crystal & symmetry & system & theory & result & measured \\
\hline
WMoSi$_4$ & P4/mmm, No. 123 & (110) facet, 4.5 Å film & DFT (PBEsol) & theoretical band gap 0.00 eV & - \\
molybdenum mononitride (MoN) & - & film with its surfaces parallel to the (11$\bar{2}$0) planes, about 9 Å thick, with W for the outermost Mo & DFT (PBEsol) & density of states within about 0.2 eV of the Fermi level 0.650 states/eV per atom & - \\
Cu$_2$InAlO$_4$ & P$\bar{3}$m1, No. 164 & neutral V$_{O}$ center (next to 3 Al and 1 Cu), 32-atom cell & DFT (PBE) & mean outward shift of the defect site's first shell of neighbours -0.098 Å; largest shift of a host atom 0.460 Å & - \\
RbNaHI & P4mm, No. 99 & (110) facet, 9.2 Å film & HSE06@PBE & electron affinity 1.25 eV & - \\
zinc blende gallium nitride & - & (110) facet, 11.2 Å film & DFT (r2SCAN) & ionization potential 5.98 eV & GaN (P63mc): ionisation energy 7.5 eV (p-type; sum of electron affinity and band gap) \\
CaRh$_2$O$_4$ & Fd$\bar{3}$m, No. 227 & - & DFT (PBE) & energy of formation -1.41 eV per atom & - \\
ZrTiN & Pmn2$_1$, No. 31 & (100) facet, 6.4 Å film & DFT (PBE) & surface energy 2.21 J/m² & - \\
Mg2SiO4 & Fd-3m & - & PBE+D3 & energy of formation -2.85 eV per atom & formation enthalpy -2133.2 kJ/mol, or -3.1585 eV/atom (γ (spinel), 298 K, assessed from calorimetry and phase equilibria) \\
Ta$_3$MoCo$_2$ & Fmm2, No. 42 & (110) facet, 8.6 Å film & DFT (PBE) & surface energy 2.79 J/m² & - \\
Pb$_4$SnTe$_5$ & R$\bar{3}$m, No. 166 & - & optB88-vdW & theoretical smallest direct gap 0.640 eV & Pb0.8Sn0.2Te (alloy, Fm-3m): band gap 0.21 eV (300 K, p-type, electrolyte contact, near-surface region, capacitance-voltage extrapolation) \\
1T-tin disulfide & - & - & PET-OMAD-S+D3(BJ) (machine-learned potential) & volume 21.0 Å³ per atom & - \\
B20 AuBe & - & Ga$_{Au}$ center, 1 in 16 & DFT (r2SCAN) & density of states within about 0.4 eV of the Fermi level 0.128 states/eV per atom & - \\